Calculated properties

Q: What does r2SCAN meta-GGA give for LiBeP in P4/nmm?
A: The net magnetic moment μ is 0.0 Bohr magnetons per atom.

Task: estimate the G0W0 from r²SCAN (with r²SCAN's spin-orbit coupling added) result for NaBiO2 in C2/c.
Answer: calculated lowest direct G₀W₀ quasiparticle gap including SOC 2.55 eV and calculated minimum direct gap minus fundamental gap from G0W0 with spin-orbit coupling 0.00 eV

Task: estimate the r2SCAN meta-GGA result for the (20-1) surface of Sr2Tc3O8 in Cmmm.
Answer: surface energy 1.2 J/m²

Q: What does r2SCAN meta-GGA give for Zn3TiO5 in Pc?
A: The formation energy is -2.2 eV atom⁻¹.

Task: estimate the r2SCAN meta-GGA result for ZrW4B5 in Cmcm.
Answer: B_0 317 GPa

Task: estimate the HSE06 hybrid DFT result for SiB2O5 in Cmc21.
Answer: calculated band gap 8.4 eV

Task: estimate the r²SCAN+U result for MgCoO3 in Fddd.
Answer: B_0 142 GPa

Task: estimate the DFT (PBEsol) result for ReTc3 in Pm-3n.
Answer: mean atomic volume 14 A^3/atom

Task: estimate the r²SCAN+rVV10 result for TiMnAuP in Pm.
Answer: D_calc 9.06 g/cc, signed distance to the hull of all other phases (positive above) 69 meV atom⁻¹, atomisation energy per atom 4.72 eV atom⁻¹ and N(E_F) 0.45 per eV per atom

Q: What does HSE06 hybrid DFT give for Fe3O2F5 in P2_1/c?
A: The calculated band gap is 4.0 eV.

Task: estimate the r2SCAN meta-GGA result for Fe2Al5 in P4/mmm.
Answer: mean atomic volume 14 A^3/atom

Task: estimate the r2SCAN meta-GGA result for Ca4TiAs4 in C2/c.
Answer: mean atomic volume 23 A^3/atom

Q: What does r²SCAN+rVV10 give for CoPt2Te4 in P3m1?
A: The D_calc is 9.87 g/cc, the signed distance to the hull of all other phases (positive above) is 15 meV atom⁻¹, the atomisation energy per atom is 4.24 eV atom⁻¹ and the N(E_F) is 0.48 per eV per atom.

Task: estimate the r²SCAN+rVV10 result for V3Te2Se in Cmcm.
Answer: maximum on-site magnetic moment 2.50 μ_B and ferromagnetic stabilization energy relative to the lowest competing magnetic order -198 meV per magnetic atom

Task: estimate the r²SCAN+U result for SrGe2VO6 in Pbcn.
Answer: modulus of rigidity 52 GPa and Young's modulus 132 GPa

Q: What does r2SCAN meta-GGA give for ordered Ta0.5Nb0.5C in R-3m?
A: The formation energy is -0.7 eV atom⁻¹.

Q: What does r²SCAN+rVV10 give for the (01-12) Na2MgSc2Te5 surface in P3m1?
A: The surface energy is 0.5 J/m².

Q: What does r2SCAN meta-GGA give for SmCoGe in P4/nmm?
A: The formation energy is -0.6 eV atom⁻¹.

Task: estimate the r2SCAN meta-GGA result for the (0001) AuZn surface in P31m.
Answer: surface energy 1.0 J/m²

Q: What does r²SCAN+U+rVV10 give for CuFeRh2O5 in P6_3/mmc?
A: The modulus of rigidity is 54 GPa and the Young's modulus is 150 GPa.

Task: estimate the RPBE against the same mixture relaxed again result for ThCu5Sb3 in Cmcm (compare: mixture).
Answer: RPBE formation energy with respect to the mixture of competing phases 124 meV atom⁻¹

Q: What does r2SCAN meta-GGA give for HfZn in Pm-3m (no spin)?
A: The formation energy is -0.2 eV atom⁻¹.

Q: What does r2SCAN meta-GGA give for the (001) surface of In3Ti2S8 in Imm2?
A: The surface energy is 0.3 J/m².

Task: estimate the r²SCAN linear response result for NdMnSbO in P4/nmm.
Answer: Weiss temperature from linear-response exchange parameters -2256 K